Computed values

1. CdMg<sub>2</sub>O<sub>6</sub>Zn<sub>3</sub> [P3m1, trigonal], (10-10) biaxial strain, ε = +1.6%: DD-r2SCANH calculated band gap 3.78 eV